Calculated properties

amorphous In-Ga oxide (In:Ga = 1:5), Ga atom (with a share of the trapped electrons; neighbours O at 1.84, 1.89 and 2.03 Å; nearest metal Ga at 2.57 Å; 1.54 Å from the defect) at an O vacancy (charge 0; the missing O was bonded to 3 Ga; nearest metals Ga at 1.4 Å, Ga at 1.5 Å, Ga at 2.3 Å, Ga at 2.7 Å and Ga at 3.4 Å)
functional: r2SCAN meta-GGA
remark: a learned potential made the glass; includes a lasting rearrangement of the glass
Δns in the atomic sphere relative to the same atom without the defect: 0.10

otherwise H-covered GaN(0001)-2×2 with N adatoms, reaction C2H5* + H* → C2H6(g) (recombinative desorption) at an adatom and the nearest rest atom (N-C2H5 and Ga-H), 1.05 nm² cell
functional: transition-state theory on rev-vdW-DF2//r2SCAN+rVV10
remark: r2SCAN+rVV10 missed its lab check on barriers; the reference surface relaxed to a lower form
log10[k(700 °C)/s⁻¹]: -2.7
log10[k(900 °C)/s⁻¹]: 0.5
log10[k(1100 °C)/s⁻¹]: 2.8

reaction Mo(CO)6(g) + 2 SiH2I2(g) → MoSi2(s) + 6 CO(g) + 4 HI(g)
functional: r2SCAN+rVV10//rev-vdW-DF2
remark: this method missed its lab check, putting depositions too far uphill
ZPE-uncorrected reaction energy (electronic energies only): 6.23 eV
ΔrG at 200 °C, pi = 1 bar for every gas: 1.28 eV
ΔrG at 300 °C, pi = 1 bar for every gas: 0.36 eV
ΔrG at 400 °C, pi = 1 bar for every gas: -0.56 eV

reduced-density amorphous InGaZnO4 (ρ = 5.24 g cm⁻³), O atom (bonded to 2 In and 1 Ga at 1.80 to 2.20 Å), defect-free, melt-quenched sample 3
functional: r2SCAN with semicore states
remark: such values missed their lab check; a learned potential made the glass
C_Q(¹⁷O): 4.34 MHz

gas-phase reaction Rh(EtCp)(CO)2 + NH3 → Rh(NH2)(CO)2 + EtCpH
functional: ωB97M-V//PBE0-D3(BJ)
remark: not checked against measurements
ΔH_rxn at 298 K: 189.7 kJ/mol
free energy change ΔG for the reaction at 298 K, 1 bar: 178 kJ/mol
free energy change ΔG for the reaction at 500 K, 1 bar: 169 kJ/mol
free energy change ΔG for the reaction at 700 K, 1 bar: 159 kJ/mol

In-Zn-O in the amorphous phase (In:Zn at. ratio 1:1), Zn atom (bonded to 4 O; 2.23 Å from the defect) at an O vacancy (charge +2; the missing O was bonded to 1 In and 3 Zn; nearest metals Zn at 1.9 Å, In at 2.1 Å, Zn at 2.2 Å, Zn at 3.1 Å and Zn at 3.2 Å)
functional: r2SCAN meta-GGA
remark: such values missed their lab check; a learned potential made the glass
nuclear quadrupole coupling constant C_Q of ⁶⁷Zn: 31.2 MHz
asymmetry parameter of the nuclear quadrupole interaction: 0.45

one Cu atom filling a monovacancy 3.0 Å beneath the Mo(100) surface
functional: rev-vdW-DF2
remark: this method missed its lab check on pure metals
substitutional formation energy E_form (Cu supplied by solid copper, Mo removed to solid molybdenum): 1.07 eV
segregation energy relative to the equivalent site 4.6 Å below the surface (negative if this site is favored): -0.22 eV

a-Al2O3 (7.2 OH/nm²), reaction C6H6N* + H2O → aniline + OH* at a full inhibitor layer of aniline (bound by aniline + OH* → C6H6N* + H2O; 4.5 per nm²), 1.11 nm² supercell
functional: r2SCAN+rVV10
remark: this method missed its lab check on layers' densities and losses; a higher saddle may lie on the way; one patch of a glass that a learned potential made; the slab has a lower form
barrier height measured from the adsorbed state: 1.34 eV
transition-state energy relative to the separated reactants: 0.33 eV

a-HfO2 (6.7 OH/nm²), reaction C3H9OSi* + H* → C3H10OSi at a full inhibitor layer of (diethylamino)trimethylsilane (bound by SiMe3(NEt2) + H* → SiC3H9* + C4H11N; 2.5 per nm²), 1.19 nm² supercell
functional: transition-state theory on rev-vdW-DF2//r2SCAN+rVV10
remark: r2SCAN+rVV10 missed its lab check on layers' densities and losses; one patch of a glass that a learned potential made; the loss may only thin the layer
lg(r_net / s⁻¹) per site, competing pathways excluded, T = 150 °C: -1.5
lg(r_net / s⁻¹) per site, competing pathways excluded, T = 250 °C: 2.4
lg(r_net / s⁻¹) per site, competing pathways excluded, T = 350 °C: 4.6
lg(r_net / s⁻¹) per site, competing pathways excluded, T = 450 °C: 5.9

vacuum-separated ZrO2 (112) slab containing 8 cation planes and constructed from the tetragonal structure (space group P42/nmc), indexed in a 3.6 × 3.6 × 5.2 Å basis, double-sided HCl adsorption, 3 per side per 37 Å² cell
functional: one-shot HSE06 on r2SCAN+rVV10 orbitals and geometries
remark: not checked against measurements; it may have no barrier to the lower form; sensitive to the arrangement of H; only metastable
ionisation energy minus that of the adsorbate-free film (taken from the bulk valence band edge, mean of both sides): 2.53 eV

filled skutterudite SrRu4Sb12, r²SCAN geometry
functional: LAK
Fermi velocity averaged over the Fermi surface: 3.07 ×10⁵ m/s

one Ni atom on a free-standing octahedral (1T) TiS2 monolayer missing one S atom from its upper face
functional: rev-vdW-DF2 on r2SCAN+rVV10 geometries
remark: the same calculation in r2SCAN+rVV10 missed its lab check
binding strength at the deepest site, measured from the isolated atom (positive if bound): 4.84 eV
energy of the transition state for crossing the sheet, with the free atom as zero: -3.17 eV
relative energy of the deepest site (zero: adatom on pristine sheet): -0.06 eV
energy at the through-sheet saddle point with respect to an adatom on the defect-free sheet: 1.60 eV